Q: What does r2SCAN give for Ta2P (Pnnm)?
A: The share of sunlight that a flat surface absorbs is 41 %, the plasmonic quality −ε1/ε2 at 633 nm is 0.03, the reflectance at 633 nm is 56 %, the transmittance of daylight through a film 10 nm thick is 22 %, the contrast of the reflectance between polarisations at 633 nm is 5 points and the ratio of the second-greatest to the greatest of the three principal plasma energies is 0.78.

Task: estimate the r2SCAN result for Pd2B (Pnnm).
Answer: share of sunlight that a flat surface absorbs 46 %, plasmonic quality −ε1/ε2 at 633 nm 0.00, reflectance at 633 nm 39 %, transmittance of daylight through a film 10 nm thick 32 %, contrast of the reflectance between polarisations at 633 nm 12 points and ratio of the second-greatest to the greatest of the three principal plasma energies 0.85

Task: estimate the r2SCAN result for Sc2C (P-3m1).
Answer: share of sunlight that a flat surface absorbs 61 %, plasmonic quality −ε1/ε2 at 633 nm 0.00, reflectance at 633 nm 32 %, transmittance of daylight through a film 10 nm thick 45 %, contrast of the reflectance between polarisations at 633 nm 1 points and ratio of the second-greatest to the greatest of the three principal plasma energies 1

Task: estimate the r2SCAN result for LiPtSb (F-43m).
Answer: share of sunlight that a flat surface absorbs 23 %, plasmonic quality −ε1/ε2 at 633 nm 3.37, reflectance at 633 nm 86 % and transmittance of daylight through a film 10 nm thick 62 %

Q: What does r²SCAN+rVV10 give for Au5Sr (P6/mmm)?
A: The share of sunlight that a flat surface absorbs is 33 %, the plasmonic quality −ε1/ε2 at 633 nm is 0.29, the reflectance at 633 nm is 61 %, the transmittance of daylight through a film 10 nm thick is 40 % and the contrast of the reflectance between polarisations at 633 nm is 44 points.

Task: estimate the r2SCAN result for Al18V2Mg3 (Fd-3m).
Answer: share of sunlight that a flat surface absorbs 30 %, plasmonic quality −ε1/ε2 at 555 nm 0.13, reflectance at 555 nm 67 %, transmittance of daylight through a film 10 nm thick 9 %, contrast of the reflectance between polarisations at 555 nm 0 points and ratio of the second-greatest to the greatest of the three principal plasma energies 1

Q: What does r2SCAN give for SnAlNb6 (Pm-3)?
A: The share of sunlight that a flat surface absorbs is 38 %, the plasmonic quality −ε1/ε2 at 800 nm is 0.16, the reflectance at 800 nm is 62 %, the transmittance of daylight through a film 10 nm thick is 18 %, the contrast of the reflectance between polarisations at 800 nm is 0 points and the ratio of the second-greatest to the greatest of the three principal plasma energies is 1.

Task: estimate the r2SCAN result for CuThSi (P6_3/mmc).
Answer: share of sunlight that a flat surface absorbs 49 %, plasmonic quality −ε1/ε2 at 633 nm 0.00, reflectance at 633 nm 53 %, contrast of the reflectance between polarisations at 633 nm 5 points and ratio of the second-greatest to the greatest of the three principal plasma energies 1

Q: What does r2SCAN give for Ga8Au (R-3m)?
A: The share of sunlight that a flat surface absorbs is 9 %, the plasmonic quality −ε1/ε2 at 633 nm is 2.36, the reflectance at 633 nm is 89 %, the transmittance of daylight through a film 10 nm thick is 11 %, the contrast of the reflectance between polarisations at 633 nm is 9 points and the mean ε2 of the transitions between bands from 800 to 2500 nm is 83.8.

Task: estimate the r2SCAN result for InPtSr (Pnma).
Answer: share of sunlight that a flat surface absorbs 43 %, plasmonic quality −ε1/ε2 at 633 nm 0.22, reflectance at 633 nm 50 %, transmittance of daylight through a film 10 nm thick 38 %, contrast of the reflectance between polarisations at 633 nm 8 points and mean ε2 of the transitions between bands from 800 to 2500 nm 30.2

Q: What does r2SCAN give for MgAl (P4/mmm)?
A: The share of sunlight that a flat surface absorbs is 18 %, the plasmonic quality −ε1/ε2 at 633 nm is 0.81, the reflectance at 633 nm is 82 %, the transmittance of daylight through a film 10 nm thick is 10 %, the contrast of the reflectance between polarisations at 633 nm is 12 points and the ratio of the second-greatest to the greatest of the three principal plasma energies is 1.

Task: estimate the r2SCAN result for TiSnSb (Fddd).
Answer: share of sunlight that a flat surface absorbs 43 %, plasmonic quality −ε1/ε2 at 633 nm 0.00, reflectance at 633 nm 53 %, transmittance of daylight through a film 10 nm thick 19 %, contrast of the reflectance between polarisations at 633 nm 9 points and mean ε2 of the transitions between bands from 800 to 2500 nm 38.0